Simulation summary

With DFT (PBEsol), we obtain for YCo2Ge2 (space group No. 129) a formation energy of -0.63 eV per atom.
Calculations on a (100)-oriented film of Na2Tl3Br5 (about 13 Å thick (on the ordered crystal's own axes), with Ag for the outermost Tl) with DFT (r2SCAN) yield an ionization energy of 6.94 eV.
Calculations on the (100) facet of CaRhSi (space group No. 129) (6.1 Å film) with DFT (PBEsol) (remark: doubtful) yield a density of states within about 0.2 eV of the Fermi level of 0.680 states/eV per atom.
Calculations on delafossite AgGaO2 (space group No. 166) with DFT (r2SCAN) yield a shear modulus (Hill average) of 48.57 GPa, a Young's modulus (Hill average) of 132.3 GPa, an elastic constant C11 of 259.1 GPa, an elastic constant C12 of 94.66 GPa, an elastic constant C13 of 79.75 GPa and an elastic constant C33 of 449.3 GPa.